First-principles data

Sr₂ScNbO₆ (Amm2, no. 38), +3% biaxial (010) strain at constant perpendicular cell length by PBEsol → mean in-plane stress, positive in tension 7.966 GPa
WMoO6 (P4cc), -2.4% biaxial strain in the (001) plane, other dimensions held by PBEsol → mean in-plane stress, positive in tension -4.961 GPa
LaYPt₄Ga₄ (P4mm, no. 99), biaxially strained by +2% in the (001) plane by PBEsol → mean in-plane stress, positive in tension 0.992 GPa
YCrO3 (R-3c), -1.5% biaxial strain in the (0001) plane by PET-OMat-S (machine-learned potential) (remark: doubtful: the cells may differ in a second way, such as a distortion that only some of them made, so their differences needn't come from the stated change) → mean in-plane stress, positive in tension -6.196 GPa
CsRbSn2Br6 (P4/mmm), +2% biaxial strain in the (100) plane by PBE → mean in-plane stress, positive in tension 0.854 GPa
TiNb₃CN₃ (P4/mmm, no. 123), biaxially strained by +2% in the (001) plane by PBEsol → mean in-plane stress, positive in tension 12.37 GPa
InAl3O6 (R3), +2.4% biaxial strain in the (0001) plane by PBEsol → mean in-plane stress, positive in tension 11.01 GPa
Ag₂InSn (Cmmm, no. 65), biaxially strained by -2% in the (010) plane by PBE → mean in-plane stress, positive in tension -2.216 GPa
Ag₃Zn₃CdSn (Pmm2, no. 25), biaxially strained by +1.6% in the (100) plane by PBEsol → mean in-plane stress, positive in tension 1.222 GPa
Pt3GeSi (Cmcm), -3% biaxial strain in the (001) plane, other dimensions held by PBE → mean in-plane stress, positive in tension -13.41 GPa
SnGe₄Si (Imm2, no. 44), biaxially strained by +2% in the (001) plane by PBEsol → mean in-plane stress, positive in tension 2.095 GPa
β-tridymite SiO2 (P63/mmc), -0.8% biaxial strain in the (10-10) plane by r2SCAN → mean in-plane stress, positive in tension -1.968 GPa